First-principles data

Task: estimate the GGA-PBEsol result for a (100) surface slab of O2V (≈11 Å thick, O → Se substitution at the outermost O sites).
Answer: density of states N(E) averaged over approximately E_F ± 0.2 eV 0.466 states/eV per atom, spin polarization around the Fermi energy 82.07 % and highest spin moment of any atom 0.945 μ_B